According to r2SCAN ΔSCF on r2SCAN+rVV10 geometries, an O atom (in Cl3H2Hf2O3; bonded to H and 2 Hf) of the adsorbed product of the step Hf-O-H* + HfCl4 → Hf-O-HfCl3* + HCl (earlier: HfCl4 binds at O-H and loses Cl as HCl, then H2O replaces the grafted group's Cl with OH, releasing HCl (three times)) on α-cristobalite SiO2(101) surface with 4.9 single silanol groups per nm² (coverage 0.61 per nm²) (remark: its lab check passed, but had no case like this; the product may have lower forms) has an O 1s core-electron binding energy (CEBE) from the adsorbate-free substrate's vacuum level on a scale anchored to one measured line of 538.54 eV, an oxygen 1s core-electron binding energy shift (ΔCEBE) from the same level in the substrate of 0.57 eV, an initial-state contribution to the O 1s core-level shift relative to the substrate peak of 0.70 eV and an O 1s final-state shift vs. the substrate line of -0.13 eV. According to PBEsol ΔSCF on r2SCAN+rVV10 geometries, a surface O atom (bonded to Hf, and to Mo of the adsorbate; accepting an H bond from O; level with the adsorbate-free surface's top heavy atom) beside the adsorbed product of the step O-H* + Mo(NtBu)2(NMe2)2 → O-Mo(NtBu)2(NMe2)* + HNMe2 on hydroxylated m-HfO2(-111) slab with 2.3 singly coordinated and 2.3 bridge-bonded OH groups per nm² of surface (coverage 0.76 per nm²) (remark: its lab check passed, but had no case like this; the product may have lower forms) has an O 1s core-electron binding energy (CEBE) from the adsorbate-free substrate's vacuum level on a scale anchored to one measured line of 535.28 eV and an oxygen 1s core-electron binding energy shift (ΔCEBE) from the same level in the substrate of -0.07 eV. At the PBEsol ΔSCF on r2SCAN+rVV10 geometries level, a surface O atom (bonded to 3 Al; 3.3 Å below the adsorbate-free surface's top heavy atom) beside reacted Ta(NMe2)5 (turned into C10H31N5Ta (with H from the slab, on O)) on amorphous Al2O3 surface with OH at an areal density of 7.2 nm⁻² (coverage 0.45 per nm²) (remark: its lab check passed, but had no case like this; one small patch, and a learned potential made the glass; the surface is metastable, as it has a lower form; other products may be lower) shows an O 1s core-electron binding energy (CEBE) from the adsorbate-free substrate's vacuum level on a scale anchored to one measured line of 536.61 eV and an oxygen 1s core-electron binding energy shift (ΔCEBE) from the same level in the substrate of 0.57 eV.